Calculated properties

TPSS gives Ge replacing As (GeAs) in cubic Nb3As (Pm-3n) (dopant: Ge, 25%) a density of electronic states g(E) within roughly 0.4 eV on either side of the Fermi level of 0.840 states/eV per atom. r²SCAN predicts that O replacing N (ON) in hexagonal ZrMoN2 (P-6m2) (1 in every 18 substituted) has a density of electronic states g(E) within roughly 0.4 eV on either side of the Fermi level of 0.469 states/eV per atom. GGA-PBEsol predicts that cubic Mg3As2P4 (P-43m) has a density of electronic states g(E) within roughly 0.4 eV on either side of the Fermi level of 0.295 states/eV per atom and a maximum phonon frequency at Γ (simulation cell) of 333.7 cm-1. DFT-LDA predicts that Ta substituting for Nb in WNbS3Te (P3m1) (1 in 4) (remark: doubtful) has a density of electronic states g(E) within roughly 0.4 eV on either side of the Fermi level of 0.474 states/eV per atom. GGA-PBE predicts that an isolated sheet of TaMoSe4 (remark: doubtful) has a density of electronic states g(E) within roughly 0.4 eV on either side of the Fermi level of 0.511 states/eV per atom. GGA-PBE gives rhombohedral Zr6CN3 (R3) (remark: doubtful) a density of electronic states g(E) within roughly 0.4 eV on either side of the Fermi level of 0.548 states/eV per atom. rVV10 predicts that Sb replacing Ge (SbGe) in trigonal SnGe (P-3m1) (1 in every 18 substituted) has a density of electronic states g(E) within roughly 0.4 eV on either side of the Fermi level of 0.261 states/eV per atom. r²SCAN predicts that a neutral vacancy on the Si sublattice (VSi) (site 4 of 4) in orthorhombic ZrTiSi4 (Amm2) (30 atoms/cell) has a density of electronic states g(E) within roughly 0.4 eV on either side of the Fermi level of 0.281 states/eV per atom. r²SCAN predicts that Sc substituting for Ti in TiTaSi4 (F222) (1 in 6) has a density of electronic states g(E) within roughly 0.4 eV on either side of the Fermi level of 0.248 states/eV per atom. r²SCAN gives rhombohedral CdZnO2 (R-3m) (remark: doubtful: the average over energy may be far from the value at the Fermi level itself, and can even change the other way) a density of electronic states g(E) within roughly 0.4 eV on either side of the Fermi level of 0.007 states/eV per atom. GGA-PBE predicts that a neutral vacancy on the Al sublattice (VAl) (next to 8 Al, 2 Mo and 2 Ti) in monoclinic TiMoAl6 (C2/m) (24 atoms/cell) has a density of electronic states g(E) within roughly 0.4 eV on either side of the Fermi level of 0.398 states/eV per atom. r²SCAN predicts that Ge replacing Si (GeSi) in a sheet of SnSiTe (dopant: Ge, 5.56%) (remark: doubtful) has a density of electronic states g(E) within roughly 0.4 eV on either side of the Fermi level of 0.352 states/eV per atom. LAK gives monoclinic Zr4NbN5 (C2/m) a density of electronic states g(E) within roughly 0.4 eV on either side of the Fermi level of 0.322 states/eV per atom. GGA-PBE gives B replacing C (B_C) in trigonal V3CN2 (P-3m1) (1 in every 4 substituted) a density of electronic states g(E) within roughly 0.4 eV on either side of the Fermi level of 0.718 states/eV per atom. DFT-LDA predicts that Sb replacing Te (SbTe) (site 2 of 4) in monoclinic MoTe2 (molybdenum ditelluride) (P21/m) (dopant: Sb, 6.25%) has a density of electronic states g(E) within roughly 0.4 eV on either side of the Fermi level of 0.372 states/eV per atom. r²SCAN gives a neutral vacancy on the Si sublattice (VSi) (next to 3 Nb, 5 Si and 2 W) in orthorhombic NbWSi4 (Cmmm) (36 atoms/cell) a density of electronic states g(E) within roughly 0.4 eV on either side of the Fermi level of 0.333 states/eV per atom.